PET-OMat-S (machine-learned potential) predicts that rhombohedral MnCdSe2 (space group R3m, rhombohedral) (remark: not the ground state) has a C44 of 11.41 GPa, a polycrystalline Poisson's ratio ν (Hill average) of 0.371, an isotropic aggregate VP of 3.588 km/s, a vt (polycrystal) of 1.622 km/s and a θD from elastic constants of 179.9 K.
PET-OMat-S (machine-learned potential) predicts that trigonal NiPtTe2 (space group P-3m1, trigonal) has a C44 of 21.52 GPa.
rigid-ion Morse (force field) gives tetragonal TiSnCa2O6 (space group P4/mmm, tetragonal) a C44 of 96.83 GPa, a polycrystalline Poisson's ratio ν (Hill average) of 0.251, an isotropic aggregate VP of 8.004 km/s, a vt (polycrystal) of 4.612 km/s and a θD from elastic constants of 662.5 K.
revTPSS gives B2 GaNi (space group Pm-3m, cubic) (lattice fixed to that of NiAl) (remark: doubtful) a C44 of 104.4 GPa.
PET-MAD-S 1.6+D3(BJ) (machine-learned potential) predicts that trigonal AlGaInN3 (space group P3m1, trigonal) has a C44 of 70.30 GPa, a polycrystalline Poisson's ratio ν (Hill average) of 0.291, a hardness (Vickers, empirical estimate) of 13.20 GPa, an isotropic aggregate VP of 7.214 km/s, a vt (polycrystal) of 3.914 km/s and a θD from elastic constants of 563.3 K.
MACE-MPA-0 (machine-learned potential) gives tetragonal Ag2MgSiTe4 (space group I-4, tetragonal) a C44 of 16.81 GPa, a polycrystalline Poisson's ratio ν (Hill average) of 0.355, an isotropic aggregate VP of 3.243 km/s, a vt (polycrystal) of 1.538 km/s and a θD from elastic constants of 161.7 K.
PET-OMat-S (machine-learned potential) predicts that rhombohedral AlCuNBr (space group R3m, rhombohedral) has a C44 of 7.08 GPa and a polycrystalline Poisson's ratio ν (Hill average) of 0.319.
PET-OMat-S (machine-learned potential) gives hexagonal ZnLi2 (space group P6/mmm, hexagonal) a C44 of 12.00 GPa, a polycrystalline Poisson's ratio ν (Hill average) of 0.246, an isotropic aggregate VP of 4.212 km/s, a vt (polycrystal) of 2.445 km/s and a θD from elastic constants of 325.7 K.
PBEsol predicts that tetragonal ordered GaAs0.5Sb0.5 (space group P-4m2, tetragonal) (lattice fixed to that of In2AsSb) (remark: doubtful) has a C44 of 27.83 GPa, a polycrystalline Poisson's ratio ν (Hill average) of 0.039, an isotropic aggregate VP of 3.400 km/s, a vt (polycrystal) of 2.355 km/s and a θD from elastic constants of 241.7 K.
PET-MAD-S 1.6 (machine-learned potential) predicts that trigonal TaSiC2 (space group P3m1, trigonal) has a C44 of 86.13 GPa, a polycrystalline Poisson's ratio ν (Hill average) of 0.272, an isotropic aggregate VP of 6.731 km/s, a vt (polycrystal) of 3.765 km/s and a θD from elastic constants of 541.4 K.
PET-MAD-S 1.6 (machine-learned potential) predicts that Ti4C3Si MAX phase has a C44 of 157.9 GPa, a polycrystalline Poisson's ratio ν (Hill average) of 0.214, an isotropic aggregate VP of 9.012 km/s, a vt (polycrystal) of 5.439 km/s and a θD from elastic constants of 790.1 K.
PET-OMAD-S (machine-learned potential) gives hexagonal MoWTaN3 (space group P-6m2, hexagonal) a C44 of 119.9 GPa.